Simulation summary

When a (011) slab of Gd4CaO7 [P-1] is calculated with r²SCAN, the surface formation energy is 1.05 J/m^2.